Computed values

transition-state theory on optB88-vdW//r²SCAN+rVV10 (no better than guessing on published processes) predicts that the initial uptake of MoCl5 after the inhibitor butanal (100 Pa; a full layer wherever it stays) on bare Mo(110) surface relative to amorphous SiO$_{2}$ with 4.1 OH nm⁻² (precursor at 10 Pa) (remark: r2SCAN+rVV10 missed its lab check on sticking probabilities; first steps on ideal surfaces, not a film's selectivity; one patch of a glass that a learned potential made; the limits are for a further step that takes 1 s or no time; the slab has a lower form; this approach missed its lab check on selectivity; uptake on Mo(110) is rough; uptake on SiO2 may be too low) has a lower bound on log10(r$_{uptake}$ on Mo(110) / r$_{uptake}$ on SiO$_{2}$) at 250 °C of -3.0, a lower bound on log10(r$_{uptake}$ on Mo(110) / r$_{uptake}$ on SiO$_{2}$) at 400 °C of -6.0, a lower bound on log10(r$_{uptake}$ on Mo(110) / r$_{uptake}$ on SiO$_{2}$) at 550 °C of -7.5, an upper bound on log10 of the uptake-rate ratio, Mo(110) to SiO$_{2}$, at 250 °C of 0.0, an upper bound on log10 of the uptake-rate ratio, Mo(110) to SiO$_{2}$, at 400 °C of -1.5 and an upper bound on log10 of the uptake-rate ratio, Mo(110) to SiO$_{2}$, at 550 °C of -1.4.